Computed values

Formula  Space group  System  Functional  Remark  Result
LuAu2  No. 191  ε_[0001] = +2.4%, uniaxial  PBEsol  -  density of states within about 0.2 eV of the Fermi level 0.603 states/eV per atom; mean Fermi velocity 5.945 10⁵ m/s; uniaxial stress, positive in tension 2.661 GPa
Pt2NiRu3  No. 160  -  HSE06  -  volume 16.0 Å³ per atom
MnCo3Al2  No. 123  -  OFR2  doubtful: it includes the strain energy of another functional's geometry  formation energy -0.43 eV per atom
K2Ga2IBr5  No. 1  -  GW (G₀W₀@HSE06)  -  calculated band gap 2.28 eV
C4H8N10O8  P-1  +1.5% biaxial strain in the (001) plane  r²SCAN+D3(BJ)  -  calculated smallest direct gap 2.931 eV
HfNbIr6  No. 225  -  SevenNet-0 (machine-learned potential)  -  shear modulus (Hill average) 60.28 GPa; Young's modulus (Hill average) 169.3 GPa; elastic constant C11 381.1 GPa; elastic constant C12 254.1 GPa; elastic constant C44 58.21 GPa; Poisson's ratio (Hill average) 0.405
Sb4S3Se2Te  No. 156  ε_[1-100] = +1.5%, uniaxial  LDA  -  energy relative to the unstrained cell 1.215 meV/atom; uniaxial stress, positive in tension 1.041 GPa
Ga4Al2As3Sb3  No. 156  biaxially strained by +1.5% in the (0001) plane  HSE06  -  calculated band gap 0.26 eV